We ran PBEsol on NiZnGe (space group Pmmm) and found that its frequency of the lowest Γ-point optical mode (negative values denote imaginary frequencies) is 80.18 cm^-1.
When hexagonal La2O3 (space group P-3m1) (uniaxial strain ε = +3% along [11-20]) is calculated with r²SCAN, the frequency of the lowest Γ-point optical mode (negative values denote imaginary frequencies) is 101.7 cm^-1, the relative permittivity εr (electronic contribution, averaged over directions) is 4.451 and the isotropically averaged refractive index n(λ → ∞) is 2.110. When unstrained La2O3 (P-3m1) is measured, the electronic permittivity is 4 (refractive index squared) and the refractive index is 1.89 (at 2000 nm).